Computed values

With r2SCAN+rVV10, we obtain for rock-salt GaN with 12.5% of the cations replaced by Ca and 4.17% of the N atoms removed for charge neutrality (stress-free, one quasi-random Ga42Ca6N46 cell) (remark: not checked against measurements) a unit-cell parameter a of 4.412 Å.
With r2SCAN, we obtain for hexagonal Pd2Ge in P-62m an a-axis lattice constant of 6.681 Å and a length of lattice vector c of 3.502 Å. Measurements on it find a = 6.67 Å (C22).
Calculations on Hf-substituted anatase TiO$_{2}$ (1 Hf on Ti sites per 8 formula units) ((101) film at -2% biaxial strain, space group Cm, the ideal anatase cell's axes) with PBEsol (remark: not checked against measurements) yield a cell parameter a of 3.837 Å, a lattice parameter b of 3.719 Å, a length of lattice vector c of 9.634 Å, a V$_{f}$.u. of 34.34 Å³ and a greatest deviation of any interaxial angle from 90° of 2.5 °.
With r2SCAN+rVV10, we obtain for cation-codoped polar orthorhombic ZrO$_{2}$ containing Ga (3.12% of cation sites) and Ta (3.12% of cation sites) (stress-free, one quasi-random Zr30GaTaO64 cell) (remark: not checked against measurements) a unit-cell parameter a of 5.270 Å, a lattice constant b of 5.048 Å and a unit-cell dimension along the c axis of 5.073 Å.
Calculations on layered hexagonal (held flat) GaN with Ca on 25% of the cation sites and Hf on 25% of the cation sites (stress-free, one quasi-random Ga24Ca12Hf12N48 cell) with r2SCAN (remark: not checked against measurements) yield a unit-cell parameter a of 3.606 Å and a unit-cell dimension along the c axis of 4.696 Å.
With HSE06, we obtain for Ta-doped polar orthorhombic (Pca2_1) ZrO$_{2}$ with Ta on 12.5% of the cation sites and compensating vacancies on 3.12% of the cation sites (stress-free, one quasi-random Zr27Ta4O64 cell) (remark: not checked against measurements) a unit-cell parameter a of 5.256 Å, a lattice constant b of 5.032 Å and a unit-cell dimension along the c axis of 5.068 Å.
With PBEsol, we obtain for cubic intermetallic Li$_{2}$PdIn in F$\bar{4}$3m an a-axis lattice constant of 6.3111 Å.
With LDA, we obtain for indium-doped wurtzite GaN (8.33% of cation sites) ((0001) film at -2% biaxial strain, one quasi-random Ga44In4N48 cell) (remark: not checked against measurements) a unit-cell parameter a of 3.118 Å and a unit-cell dimension along the c axis of 5.238 Å.
Calculations on aluminum-doped wurtzite Ga$_{0.75}$Sc$_{0.25}$N (33.3% of cation sites) (stress-free, one quasi-random Ga20Al16Sc12N48 cell) with r2SCAN+rVV10 yield a unit-cell parameter a of 3.246 Å and a unit-cell dimension along the c axis of 5.109 Å.
With r2SCAN, we obtain for wz-GaN:Li,Si with 8.33% Li and 16.7% Si as percentages of all cation sites (stress-free, one quasi-random Ga36Si8Li4N48 cell) (remark: not checked against measurements) a unit-cell parameter a of 3.143 Å and a unit-cell dimension along the c axis of 5.116 Å.
Calculations on Zn-Hf co-doped h-BN-like GaN (25% Zn, 25% Hf of cation sites), constrained to be planar (stress-free, one quasi-random Ga24Zn12Hf12N48 cell) with r2SCAN (remark: not checked against measurements) yield a unit-cell parameter a of 3.448 Å and a unit-cell dimension along the c axis of 4.673 Å.
With r2SCAN+rVV10, we obtain for wz-AlN:Zn,Zr with 8.33% Zn and 8.33% Zr as percentages of all cation sites (stress-free, one quasi-random Al40Zn4Zr4N48 cell) (remark: not checked against measurements) a unit-cell parameter a of 3.165 Å and a unit-cell dimension along the c axis of 5.012 Å.